Calculated properties

1. Cu3VSe2S2 in Cmm2, temp. 600 K: r²SCAN median MFP of heat-carrying phonons 50 nm, median phonon group velocity (heat-carrying modes) 2.1 km/s, median τph (heat carriers) 20 ps